Simulation summary

Compound & Space group & Method & Result \\
\hline
InGa3AsSb3 & R3m, rhombohedral & r²SCAN+D4 & N(E) within ~0.4 eV of E_F 0.048 states/eV per atom \\
Ni3Cu & C2/m, monoclinic & DFT-r2SCAN & N(E) within ~0.4 eV of E_F 0.970 states/eV per atom; spin polarization P close to the Fermi level -68.09 %; highest spin magnetic moment among all atomic sites 0.704 μB \\